Computed values

shorted capacitor of wurtzite Al0.67Sc0.33N (0001) on Al(111) and under Ru(0001), 8 cation planes thick, ordered alloy with zigzag chains of the rarer cation, fcc Al and hcp Ru strained to fit the film, abrupt single-domain model | TASK on r2SCAN+rVV10 geometries (remark: not checked against measurements; an electrode reconstructed) | ΔΦBn (mean of top and bottom interfaces, up minus down polarization) 0.25 eV
orthorhombic (Pca2_1) ZrO2(001) ferroelectric capacitor with Mo(110) electrodes at zero bias, 8 cation planes thick, bcc Mo strained to fit the film, abrupt single-domain model, polarization counted from cubic fluorite, with 1 O added for each outermost cation at its top interface | PBEsol on r2SCAN+rVV10 geometries (remark: not checked against measurements) | ΔΦBn (mean of top and bottom interfaces, up minus down polarization) -0.09 eV
orthorhombic (Pca2_1) Hf0.5Zr0.5O2(111) ferroelectric capacitor with Ru(0001) electrodes at zero bias, 6 cation planes thick, ordered alloy, hcp Ru strained to fit the film, abrupt single-domain model, polarization counted from cubic fluorite, with W in place of the metal of the electrode's first plane at its top interface | r2SCAN+rVV10 (remark: not checked against measurements) | ΔΦBn (mean of top and bottom interfaces, up minus down polarization) -0.30 eV | areal energy difference ΔE/A (polarised up minus polarised down) 0.04 J m-2 | top-electrode voltage needed to cancel the built-in energy bias between the two polarities, to first order -0.07 V
a shorted capacitor of polar (Pca21) Hf0.5Zr0.5O2 (001) between Si-ended CoSi2(001) electrodes, 8 cation planes thick, ordered alloy, fluorite-type CoSi2 strained to fit the film, abrupt single-domain model, polarization counted from cubic fluorite, with 1/2 N added for each outermost cation at its top interface | PBEsol on r2SCAN+rVV10 geometries (remark: not checked against measurements; the electrode is strained by up to 5.1%) | ΔΦBn (mean of top and bottom interfaces, up minus down polarization) -0.14 eV | areal energy difference ΔE/A (polarised up minus polarised down) 0.57 J m-2
orthorhombic (Pca2_1) HfO2(001) ferroelectric capacitor with Mo(110) electrodes at zero bias, 8 cation planes thick, bcc Mo strained to fit the film, abrupt single-domain model, polarization counted from cubic fluorite, with 1/2 O added and 1/2 H added for each outermost cation at its top interface | r2SCAN+rVV10 (remark: not checked against measurements) | ΔΦBn (mean of top and bottom interfaces, up minus down polarization) -0.37 eV | areal energy difference ΔE/A (polarised up minus polarised down) -0.01 J m-2 | top-electrode voltage needed to cancel the built-in energy bias between the two polarities, to first order 0.01 V